[DFT-r2SCAN] Cs2Rb2I3Br (Cm): avg. distance from Br to its 6 NNs = 3.648 angstrom, avg. distance from I to its 6 NNs = 3.778 angstrom